At the r²SCAN+D3(BJ) level, a neutral Te monovacancy in orthorhombic VTe4 (No. 66) (30-atom simulation cell) (remark: doubtful: the moment doesn't fit the electron count, so bands are partly filled on this k-mesh) shows a M_tot per cell of 6.882 μ_B and a largest local magnetic moment (spin contribution) of 1.658 μ_B.